DFT results

| Formula | Symmetry | System | Functional | Remark | Result | experiment |
|---|---|---|---|---|---|---|
| PbFBr | P4/nmm | sheet, 1 layer | vdW-DF | - | cleaving energy 0.32 J/m² | - |
| Hf2ZrCN2 | Imm2 | - | DFT-r2SCAN | - | lattice parameter a 3.238 Å; cell parameter along the b axis 4.575 Å; lattice parameter c 9.734 Å | - |
| Ta2NbCo3Ge2Si | Amm2 | - | DFT-PBE | doubtful: it includes the strain energy of another functional's geometry | formation enthalpy -0.39 eV atom⁻¹ | - |
| SrMg2N2 | P-3m1 | - | DFT-r2SCAN | - | theoretical largest energy gap near the Fermi level 2.273 eV; theoretical energy of the lowest unoccupied state relative to the highest occupied state 2.273 eV | - |
| w-BN | P6_3mc | (11-20) slab, 7.7 Å film | DFT-r2SCAN | - | E_vac − E_CBM 2.33 eV | BN (cubic, F-43m): electron affinity -0.3 eV |
| Sn3N4 | P31c | S_N (site 2 of 4), 1 in 16 | DFT-PBE | - | theoretical energy of the lowest unoccupied state relative to the highest occupied state 0.000 eV | - |
| PbBi | P4/mmm | (110) surface, 5.0 Å film | DFT-r2SCAN | - | D(E) averaged from about 0.2 eV below to about 0.2 eV above E_F 0.441 states/eV per atom | - |
| rock-salt LiCl | Fm-3m | Mg_Li, 1 in 27 | r2SCAN+D3(BJ)-ATM | - | energy of substitution 3.56 eV | - |
| GaAlN2 | - | (11-20) film, about 8 Å thick | DFT-r2SCAN | - | E_vac − E_CBM 3.45 eV | - |
| Ga2SeS | P-3m1 | sheet, 2 layers | PBEsol+D3(BJ) | - | IP 5.59 eV | - |
| SnPbSi2S6 | R3 | - | DFT-PBEsol | - | hole effective mass m_h* harmonically averaged over directions 0.511 m0 | - |
| Cu4Zn | I4/m | (110) slab, 4.1 Å film | PET-MAD-S 1.6 (machine-learned potential) | - | surface formation energy 1.94 J/m² | - |
| WMoSe4 | Pmma | - | r2SCAN+rVV10 | doubtful: it includes the strain energy of another functional's geometry | formation enthalpy -0.67 eV atom⁻¹ | - |
| VF2 | P42/mnm | (001) surface, 8.2 Å film | CHGNet 0.3.0 (machine-learned potential) | - | surface formation energy 0.79 J/m² | - |
| MoReS4 | Pmma | sheet, 1 layer | PBE+D3(BJ) | - | average nearest-neighbor distance 2.389 Å; thickness t measured between outermost atomic centres 3.310 Å; lattice parameter a 3.097 Å; cell parameter along the b axis 5.488 Å | - |
| Co3Ni2 | C2/m | (001) slab, 3.9 Å film | DFT-r2SCAN | - | magnetization M 1.44 Bohr magnetons per atom | - |
| AgCl | - | (001) film, about 11 Å thick, with Na for the outermost Ag | HSE06@PBE | - | E_vac − E_CBM 2.69 eV | - |
| GeSi3 | P3m1 | V_Ge^{0}, under -1.5% of biaxial strain in the (0001) plane, 36-atom cell, Si-rich | AM05 | doubtful: it includes the strain energy of another functional's geometry | E_f 3.22 eV | - |
| monteponite (CdO) | - | Cl_O, 1 in 16 | SevenNet-l3i5 (machine-learned potential) | - | energy of substitution 1.75 eV | - |
| WMo2 | P-3m1 | Zr_W, 1 in 9 | DFT-PBEsol | - | energy of substitution -0.11 eV | - |
| SnSi7C8 | Pm | V_C^{0} (site 6 of 8), 32-atom cell | GFN1-xTB (tight binding) | - | theoretical largest energy gap near the Fermi level 0.539 eV; theoretical energy of the lowest unoccupied state relative to the highest occupied state 0.000 eV | - |
| Ga2TeSe | R3m | sheet, 1 layer | vdW-DF2 | doubtful | IP 5.05 eV | - |
| MgZn3O4 | Amm2 | (010) slab, 4.0 Å film | DFT (LDA) | - | E_vac − E_F 5.83 eV | - |
| Au | Fm-3m | (111) slab, 21.2 Å film | DFT-PBEsol | - | average nearest-neighbor distance 2.883 Å; film thickness measured between the outermost atomic centers 18.89 Å; minimum atomic pair distance r_min 2.879 Å | - |